Within GGA-PBEsol, a (11-20) slab of Y5CN4 (space group No. 166) (6.9 Å thick film) is found to have an electronic density of states near the Fermi level (within about 0.2 eV) of 0.473 states/eV per atom.
An Ir_Ru center in Mn4RuCo3 (space group No. 47) (1/4 substitution) was studied in r²SCAN, where its electronic density of states near the Fermi level (within about 0.4 eV) equals 0.785 states/eV per atom, its spin polarization near E_F equals 61.42 %, its total spin magnetic moment of the cell equals 62.2 Bohr magnetons and its maximum atom-resolved spin moment equals 3.153 Bohr magnetons.
Within r²SCAN, a Ga_Pb center in cotunnite (PbCl2) (space group No. 62) (1/8 substitution) is found to have a total spin magnetic moment of the cell of 1 Bohr magnetons and a maximum atom-resolved spin moment of 0.276 Bohr magnetons.
Within PET-MAD-S 1.6 (machine-learned potential), Ag5Cu4 (space group P31m) is found to have a formation energy per atom of 0.12 eV/atom.
CuZnAs (space group F-43m) was studied in HSE, where its electronic density of states near the Fermi level (within about 0.4 eV) equals 0.180 states/eV per atom.
Within HSE, a neutral H_i center in HfZn8 (space group No. 139) (supercell of 27 atoms) is found to have an electronic density of states near the Fermi level (within about 0.4 eV) of 0.282 states/eV per atom.
A (11-20) slab of MgCd2STe2 (space group No. 156) (6.6 Å thick film) was studied in HSEsol, where its EA equals 3.58 eV.
Within HSE06+D3(BJ), a sheet of Sn4PtS8Se2 (space group Cm) (1 layer) is found to have a calculated minimum direct energy gap of 2.068 eV.
Within SevenNet-0 (machine-learned potential), MgYHgTl (space group F-43m) is found to have a cell volume per atom of 24.5 Å³ per atom.
Within HSE03, a (0001) slab of RhCo3 (space group No. 194) (6.1 Å thick film) (remark: doubtful: the cells may be in different spin or electronic states, so their differences needn't come from the stated change) is found to have an electronic density of states near the Fermi level (within about 0.2 eV) of 0.472 states/eV per atom, a spin polarization near E_F of -60.79 % and a maximum atom-resolved spin moment of 2.235 Bohr magnetons.
Within r²SCAN, a (11-20) slab of In5NAs3Sb (space group No. 160) (4.2 Å thick film) is found to have an avg. NN distance r_NN of 2.463 Å, a film thickness (nucleus to nucleus) of 3.354 Å and a shortest interatomic contact of 2.082 Å.
The (11-20) surface of Co2AgCu (space group R-3m) (5.2 Å film) was studied in r²SCAN, where its electronic density of states near the Fermi level (within about 0.2 eV) equals 0.593 states/eV per atom, its spin polarization near E_F equals -39.15 % and its maximum atom-resolved spin moment equals 2.105 Bohr magnetons.
WSb2S (space group No. 12) was studied in MACE-MPA-0 (machine-learned potential), where its cell volume per atom equals 25.2 Å³ per atom.
A neutral V_Zn center (5-fold site) in Sc3Zn9Al2 (space group No. 12) (28-atom host supercell, chemical potentials taken from the elemental phases) was studied in TM (remark: doubtful: it includes the strain energy of another functional's geometry), where its energy of formation equals 1.44 eV.
Ge substituting for Si (site 3 of 4) in Ir3RhSi4 (space group Pm) (1 in 16) was studied in r²SCAN, where its electronic density of states near the Fermi level (within about 0.4 eV) equals 0.349 states/eV per atom.
Within optB88-vdW, an Ag_Pt center in MgPt2In (space group No. 123) (1/16 substitution) is found to have an electronic density of states near the Fermi level (within about 0.4 eV) of 0.348 states/eV per atom.
Within PET-OMat-S (machine-learned potential), CuAuAgIn2 (space group No. 156) is found to have a cell volume per atom of 20.2 Å³ per atom.
A neutral Hf_Ti center in Hf2Ti2CN3 (space group No. 123) (32-atom host supercell, chemical potentials taken from the elemental phases) was studied in GGA-PBEsol, where its energy of formation equals -0.18 eV.
Within HISS, a (001) slab of Co8Au (space group No. 139) (7.1 Å thick film) is found to have a calculated energy band gap of 0.00 eV.
A neutral V_P center (next to 6 Ru and 3 Zr) in ZrRuP (space group No. 157) (27-atom host supercell, chemical potentials taken from the elemental phases) was studied in AM05 (remark: doubtful: it includes the strain energy of another functional's geometry), where its energy of formation equals 3.00 eV.
Within PET-MAD-S 1.6 (machine-learned potential), a neutral V_Se center (site 1 of 2) in In4SbSe3 (space group No. 139) (32-atom host supercell, chemical potentials taken from the elemental phases) is found to have an energy of formation of 1.88 eV.
A Zr_Ta center (site 1 of 2) in MnTa2S4Se2 (space group No. 156) (1/8 substitution) was studied in r²SCAN (remark: not the ground state), where its electronic density of states near the Fermi level (within about 0.4 eV) equals 0.412 states/eV per atom, its spin polarization near E_F equals 15.46 %, its total spin magnetic moment of the cell equals 15.15 Bohr magnetons and its maximum atom-resolved spin moment equals 3.382 Bohr magnetons.
Ba2PdZn4Ge3 (space group No. 21) was studied in r²SCAN, where its electronic density of states near the Fermi level (within about 0.4 eV) equals 0.249 states/eV per atom.
A neutral Ge_Sn center (site 1 of 2) in SnSi2Ge3 (space group No. 25) (supercell of 24 atoms) was studied in SOGGA11, where its calculated E_gap (HOMO-LUMO) equals 0.000 eV.